{"compound": "NiAl4(110) surface", "space_group": "I4/mmm", "system": "3.9-Å-thick slab", "method": "HISS", "average DOS within approximately ±0.2 eV of the Fermi level [states/eV per atom]": 0.451}
{"compound": "Ag9ZnIn2", "space_group": "P4/mmm", "system": "neutral In-on-Ag antisite (site 3 of 4), 24-atom cell, from the pure elements", "method": "BLYP", "remark": "doubtful: it includes the strain energy of another functional's geometry", "formation energy E_f [eV]": 0.88}
{"compound": "Cr7Ge", "space_group": "R-3m", "system": "small pair separation", "method": "MS-PBEl", "remark": "doubtful: the run may have ended in a false, metastable or unconverged electronic or spin state", "average DOS within approximately ±0.4 eV of the Fermi level [states/eV per atom]": 0.664, "maximum atom-resolved spin moment [Bohr magnetons]": 0.000, "pair interaction energy (negative = attractive) [eV]": 4.799}
{"compound": "mitrofanovite Pt3Te4", "system": "Re substituting for Pt (next to 3 Pt and 3 Te), 1 of 12 replaced", "method": "PET-MAD-S 1.6 (machine-learned potential)", "substitution energy E_sub [eV]": 2.50}
{"compound": "CaRh2GeP", "space_group": "I4mm", "system": "(100) surface, 8.0 Å film", "method": "r2SCAN", "γ_surf [J m⁻²]": 1.41}
{"compound": "ScHfAs", "space_group": "P4/nmm", "method": "PBEsol", "average DOS within approximately ±0.4 eV of the Fermi level [states/eV per atom]": 0.761}
{"compound": "Mn3FeB4", "space_group": "Pm", "method": "LDA", "magnetic moment per atom [Bohr magnetons per atom]": 0.85}
{"compound": "CdAs2", "space_group": "P21/c", "system": "(001) surface, 4.1 Å film", "method": "HSE06", "computed energy gap [eV]": 1.07, "measured": "bulk CdAs2 (I4122): band gap = 1.0 eV (approximate value, crystalline)"}
{"compound": "Hf2CuGe", "space_group": "P21/m", "system": "(110) surface, 9.0 Å film", "method": "HSE06", "computed energy gap [eV]": 0.00}
{"compound": "PtSeTe", "space_group": "P3m1", "system": "(11-20) surface, 7.9 Å film", "method": "PET-MAD-S 1.6 (machine-learned potential)", "γ_surf [J m⁻²]": 0.97}
{"compound": "LaYAsSb(11-20) surface", "space_group": "R3m", "system": "8.6-Å-thick slab", "method": "HSE06", "E_vac − E_VBM [eV]": 3.89}
{"compound": "ScAgTe2O8(010) surface", "space_group": "Cmmm", "system": "3.6-Å-thick slab", "method": "HSEsol", "electron affinity (EA) [eV]": 5.24}
{"compound": "ordered Zr2.5Ti2.5Ge3", "space_group": "Amm2", "system": "neutral Zr vacancy defect (next to 5 Ge, 5 Ti and 5 Zr), 32-site supercell, all Δμ = 0 relative to the elemental phases", "method": "PET-OMat-S (machine-learned potential)", "formation energy E_f [eV]": 3.21}
{"compound": "Sc4InC2S", "space_group": "P-6m2", "method": "HISS", "average DOS within approximately ±0.2 eV of the Fermi level [states/eV per atom]": 0.079}
{"compound": "CuIn5", "space_group": "I4/mcm", "system": "(100) surface, 10.4 Å film", "method": "r²SCAN+SOC", "remark": "doubtful: it includes the strain energy of another functional's geometry", "γ_surf [J m⁻²]": 0.53}
{"compound": "Nb6Zn7", "space_group": "R-3m", "method": "PBEsol", "average DOS within approximately ±0.4 eV of the Fermi level [states/eV per atom]": 0.673}
{"compound": "IrB3(11-20) surface", "space_group": "P63/mmc", "system": "4.4-Å-thick slab", "method": "r²SCAN+SOC", "remark": "doubtful: it includes the strain energy of another functional's geometry", "γ_surf [J m⁻²]": 2.09}
{"compound": "Hf2TiSe6", "space_group": "P-31m", "method": "r²SCAN+D3(BJ)", "formation enthalpy [eV per atom]": -1.47}
{"compound": "Zr6MnIn2", "space_group": "P-62m", "system": "neutral Zr vacancy defect (14-fold site), 27-site supercell, all Δμ = 0 relative to the elemental phases", "method": "HSE06", "remark": "doubtful: it includes the strain energy of another functional's geometry", "formation energy E_f [eV]": 2.77}
{"compound": "triclinic CuWO4", "system": "Ti substituting for Cu, 1 of 4 replaced", "method": "r2SCAN", "remark": "not the ground state; doubtful: it includes the strain energy of another functional's geometry", "substitution energy E_sub [eV]": -6.49}
{"compound": "L12 TaCo3", "system": "Li substituting for Co, 1 of 24 replaced", "method": "r2SCAN", "substitution energy E_sub [eV]": 1.22}
{"compound": "Pb8Te(001) surface", "space_group": "I4/mmm", "system": "10.0-Å-thick slab", "method": "r²SCAN+SOC", "electron work function [eV]": 3.91}
{"compound": "K4Pd2Te3Se", "space_group": "Cm", "method": "PBEsol", "isotropic aggregate V_P [km s⁻¹]": 2.739, "shear sound speed (polycrystalline) [km s⁻¹]": 1.189, "Debye temperature derived from elastic moduli [K]": 126.8}
{"compound": "CoPtNi3Al3", "space_group": "Pm", "method": "r2SCAN", "unit-cell parameter a [Å]": 6.266, "cell length b [Å]": 2.774, "c lattice constant [Å]": 6.273}